First-principles data

formula  case  theory  remark  ΔH(298 K) of reaction [eV]
reaction Ru(CH2CHCHCH2)(PhEt)(g) + 13 O2(g) → Ru(s) + 12 CO2(g) + 6 H2(g) + 2 H2O(g)  PhEt: ethylbenzene  ωB97M-V with measured sublimation enthalpies  this method missed its lab check  -55.04
reaction Al(CH3CH(CH2)CH3)3(g) + 1/2 [CoCl2]2(g) → Co(s) + Al(CH3CH(CH2)CH3)Cl2(g) + 2 CH3C(CH2)CH3(g) + H2(g)  -  ωB97M(2) with measured sublimation enthalpies  the same calculation in ωB97M-V missed its lab check  -1.06